Formula, Space group, Theory, Result
monoclinic Np2PbBr8, C2/m, r²SCAN+rVV10 shifted to the HSE06 gap, long-wavelength index of refraction 2.07; clamped-ion dielectric permittivity ε(∞) 4.27; refractive index n (λ = 589 nm) 2.14; long-wavelength Δn 0.154; birefringence Δn at 589 nm 0.192; Abbe number V_d 19
triclinic KAsClF3, P-1, r²SCAN shifted to the HSE06 gap, long-wavelength index of refraction 1.65; clamped-ion dielectric permittivity ε(∞) 2.73; refractive index n (λ = 589 nm) 1.68; long-wavelength Δn 0.143; birefringence Δn at 589 nm 0.161; Abbe number V_d 34
Sr3CaRhO6, R-3c, r²SCAN shifted to the HSE06 gap, long-wavelength index of refraction 2.34; clamped-ion dielectric permittivity ε(∞) 5.49; refractive index n (λ = 589 nm) 0.88; long-wavelength Δn 0.294; birefringence Δn at 589 nm 1.154; threshold energy for direct absorption of 1 per micrometer 1.55 eV
monoclinic C18H8S6, P21/c, r²SCAN+rVV10 shifted to the HSE06 gap, long-wavelength index of refraction 2.34; clamped-ion dielectric permittivity ε(∞) 5.49; refractive index n (λ = 589 nm) 3.47; long-wavelength Δn 0.235; birefringence Δn at 589 nm 1.622; threshold energy for direct absorption of 1 per micrometer 2.22 eV
monoclinic NpNaGeO5, C2/c, r²SCAN shifted to the HSE06 gap, long-wavelength index of refraction 1.86; clamped-ion dielectric permittivity ε(∞) 3.45; refractive index n (λ = 589 nm) 1.90; long-wavelength Δn 0.085; birefringence Δn at 589 nm 0.094; Abbe number V_d 30
rhombohedral YSbSe3, R-3, r²SCAN+rVV10 shifted to the HSE06 gap, long-wavelength index of refraction 3.26; clamped-ion dielectric permittivity ε(∞) 10.7; refractive index n (λ = 589 nm) 4.24; long-wavelength Δn 0.004; birefringence Δn at 589 nm 0.025; threshold energy for direct absorption of 1 per micrometer 1.92 eV
MgMn4O8, Pm, r²SCAN+U shifted to the HSE06 gap, long-wavelength index of refraction 2.32; clamped-ion dielectric permittivity ε(∞) 5.40; refractive index n (λ = 589 nm) 2.48; long-wavelength Δn 0.345; birefringence Δn at 589 nm 0.378; threshold energy for direct absorption of 1 per micrometer 2.73 eV
triclinic In(IO3)2(OH)·H2O, P-1, r²SCAN+rVV10 shifted to the HSE06 gap, long-wavelength index of refraction 1.90; clamped-ion dielectric permittivity ε(∞) 3.62; refractive index n (λ = 589 nm) 1.94; long-wavelength Δn 0.179; birefringence Δn at 589 nm 0.197; Abbe number V_d 30
monoclinic AlYBaS4, P21/m, r²SCAN+rVV10 shifted to the HSE06 gap, long-wavelength index of refraction 2.26; clamped-ion dielectric permittivity ε(∞) 5.13; refractive index n (λ = 589 nm) 2.36; long-wavelength Δn 0.065; birefringence Δn at 589 nm 0.064; Abbe number V_d 18
monoclinic C3H5N4NaO6, P21/c, r²SCAN+rVV10 shifted to the HSE06 gap, long-wavelength index of refraction 1.66; clamped-ion dielectric permittivity ε(∞) 2.75; refractive index n (λ = 589 nm) 1.69; long-wavelength Δn 0.324; birefringence Δn at 589 nm 0.348; Abbe number V_d 35
orthorhombic NpMgO4, Cmmm, r²SCAN shifted to the HSE06 gap, long-wavelength index of refraction 2.12; clamped-ion dielectric permittivity ε(∞) 4.48; refractive index n (λ = 589 nm) 2.18; long-wavelength Δn 0.336; birefringence Δn at 589 nm 0.385; Abbe number V_d 23
tetragonal Mg4RbAs2P, P4/mmm, r²SCAN+rVV10 shifted to the HSE06 gap, long-wavelength index of refraction 2.60; clamped-ion dielectric permittivity ε(∞) 6.77; refractive index n (λ = 589 nm) 2.92; long-wavelength Δn 0.016; birefringence Δn at 589 nm 0.023; threshold energy for direct absorption of 1 per micrometer 2.19 eV
cubic TaAg2SbO6, Fm-3m, r²SCAN shifted to the HSE06 gap, long-wavelength index of refraction 2.12; clamped-ion dielectric permittivity ε(∞) 4.51; refractive index n (λ = 589 nm) 2.18; Abbe number V_d 30; threshold energy for direct absorption of 1 per micrometer 4.69 eV; calculated absorption onset relative to the band gap 1.22 eV
monoclinic C11H8N4, P21/m, r²SCAN+rVV10 shifted to the HSE06 gap, long-wavelength index of refraction 2.19; clamped-ion dielectric permittivity ε(∞) 4.82; long-wavelength Δn 1.387; threshold energy for direct absorption of 1 per micrometer 2.13 eV; calculated absorption onset relative to the band gap 0.36 eV; threshold energy for direct absorption of 10 per micrometer 2.31 eV
trigonal VYTlCl6, P-31c, r²SCAN+U+rVV10 shifted to the HSE06 gap, long-wavelength index of refraction 1.80; clamped-ion dielectric permittivity ε(∞) 3.23; refractive index n (λ = 589 nm) 1.83; long-wavelength Δn 0.001; birefringence Δn at 589 nm 0.001; Abbe number V_d 30
monoclinic C4H17B11, P21/m, r²SCAN+rVV10 shifted to the HSE06 gap, long-wavelength index of refraction 1.80; clamped-ion dielectric permittivity ε(∞) 3.25; refractive index n (λ = 589 nm) 1.84; long-wavelength Δn 0.073; birefringence Δn at 589 nm 0.084; Abbe number V_d 32